Calculated properties

According to r²SCAN + spin-orbit coupling, hole carriers in CaCu4P2 (P4_2/mnm) (remark: The undoped crystal's own electrons and holes change the coefficient by 10 μV/K or more up to 10²¹ per cm³ at 300 K, up to 10²¹ at 600 K and up to 10²¹ at 900 K, and the second set's often at heavier doping and lower temperature too. Those values, of which some even have their sign reversed, hang on the overlap, and on giving electrons and holes the same relaxation time. r2SCAN can close a real gap) has an absolute Seebeck coefficient S(T = 300 K) at doping level N = 1e+18 cm⁻³ of -5 uV/K, an absolute Seebeck coefficient S(T = 300 K) at doping level N = 1e+19 cm⁻³ of -5 uV/K, an absolute Seebeck coefficient S(T = 300 K) at doping level N = 1e+20 cm⁻³ of -5 uV/K and an absolute Seebeck coefficient S(T = 300 K) at doping level N = 1e+21 cm⁻³ of -5 uV/K.